First-principles data

Q: What does HSE06 hybrid DFT give for Cl substituting for S (next to 4 Zn) in Mg2Zn3S4Se (space group I-4m2) (1 in 12) (remark: doubtful: it includes the strain energy of another functional's geometry)?
A: The substitution energy is 2.07 eV.

Q: What does MACE-MPA-0 (machine-learned potential) give for tungsten at the zinc position (site 1 of 2) in 4H-ZnS (site fraction 1/16)?
A: The substitution energy is 4.13 eV.

Task: estimate the DFT-LDA result for Rh substituting for Co in CaCo2SiP (space group I4mm) (1 in 10) (remark: doubtful: it includes the strain energy of another functional's geometry).
Answer: substitution energy -0.27 eV

Q: What does HSE06+D3(BJ) give for arsenic at the bismuth position (next to 2 S and 4 Te) in Bi2Sb4STe8 (space group #1) (site fraction 1/4) (remark: doubtful: it includes the strain energy of another functional's geometry)?
A: The substitution energy is 0.89 eV.

Q: What does r2SCAN meta-GGA give for Si substituting for Sn (site 2 of 2) in FeSn2 (space group Fmmm) (1 in 24) (remark: doubtful: it includes the strain energy of another functional's geometry)?
A: The substitution energy is 0.44 eV.

Q: What does BEEF-vdW give for Mo substituting for Sb in Cu3SbSe4 (space group I-42m) (1 in 4)?
A: The substitution energy is 0.03 eV.

Task: estimate the r²SCAN+rVV10 result for manganese at the vanadium position in NbVO5 (space group #62) (site fraction 1/4).
Answer: substitution energy 3.99 eV

Q: What does r2SCAN meta-GGA give for strontium at the radium position in RaHfO3 (space group #221) (site fraction 1/8)?
A: The substitution energy is -0.22 eV.